DFT results

orthorhombic TaNb2HfO8 [Pmmm, orthorhombic] by SevenNet-0 (machine-learned potential) => shear modulus (VRH average) 55.86 GPa, isotropic Young's modulus in the Voigt–Reuss–Hill (VRH) scheme 153.7 GPa, Γ-point frequency of the computational cell's topmost phonon branch 618.3 1/cm, Poisson's ratio (Hill) 0.376, longitudinal sound speed in the polycrystalline material 6.108 km/s, transverse elastic wave velocity in the polycrystal 2.724 km/s
Hf6CN [P-31c] by SevenNet-0 (machine-learned potential) => shear modulus (VRH average) 39.98 GPa, isotropic Young's modulus in the Voigt–Reuss–Hill (VRH) scheme 110.1 GPa, elastic tensor component C11 198.0 GPa, elastic tensor component C12 118.7 GPa, elastic tensor component C13 127.1 GPa, elastic tensor component C33 205.0 GPa